transition-state theory on RPBE-D3(0) on r2SCAN+rVV10 geometries gives a lone HF molecule on free-standing 2D h-BN with a tetravacancy of one N and its three neighbours, the pore rim of 6 atoms each carrying one H (remark: not checked against measurements; rough, by a factor of ten or more; no tunnelling) a log10 of the through-sheet barrier-crossing rate (s⁻¹ per pore, from the gas phase at 1 bar, 25 °C) of 1.1 and a log10 of the through-sheet barrier-crossing rate (s⁻¹ per pore, from the gas phase at 1 bar, 400 °C) of 3.2.

transition-state theory on RPBE-D3(0) on r2SCAN+rVV10 geometries predicts that one C atom on free-standing monolayer 1H-MoS2 with one S vacancy in the upper face (remark: not checked against measurements; bonds of the sheet break open; new bonds form within the sheet; a lower site may be missing; only between two bound sites, not for getting free; rough, by a factor of ten or more; no tunnelling) has a lg k (s⁻¹) for through-sheet crossing from the site reached on landing from above, 25 °C of -60.7 and a lg k (s⁻¹) for through-sheet crossing from the site reached on landing from above, 400 °C of -19.6.

transition-state theory on RPBE-D3(0) on r2SCAN+rVV10 geometries predicts that one Ar atom on free-standing monolayer 1H-MoSe2 with O in place of one Se of the upper face (remark: not checked against measurements; bonds of the sheet break open; new bonds form within the sheet; assumes that the spin changes freely; rough, by a factor of ten or more; no tunnelling) has a log10 of the through-sheet barrier-crossing rate (s⁻¹ per pore, from the gas phase at 1 bar, 25 °C) of -144.1 and a log10 of the through-sheet barrier-crossing rate (s⁻¹ per pore, from the gas phase at 1 bar, 400 °C) of -60.5.

transition-state theory on RPBE-D3(0) on r2SCAN+rVV10 geometries gives one Cl guest atom on free-standing monolayer h-BN containing a four-atom pore (one N site and its three neighbours) whose 6 rim atoms each bear one H (remark: not checked against measurements; the atom probably desorbs more easily than it passes; rough, by a factor of ten or more; no tunnelling) a log10 of the hopping rate in 1/s over the barrier through the sheet, from the landing position at 25 °C of -9.6 and a log10 of the hopping rate in 1/s over the barrier through the sheet, from the landing position at 400 °C of 2.2.

transition-state theory on HSE06-D3(BJ) on r2SCAN+rVV10 geometries gives one Br atom on free-standing monolayer 1H-MoS2 with two S vacancies, one in each face and as close as they can be (remark: not checked against measurements; bonds of the sheet break open; new bonds form within the sheet; the atom probably desorbs more easily than it passes; rough, by a factor of ten or more; no tunnelling) a log10 of the hopping rate in 1/s over the barrier through the sheet, from the landing position at 25 °C of -46.6 and a log10 of the hopping rate in 1/s over the barrier through the sheet, from the landing position at 400 °C of -13.7.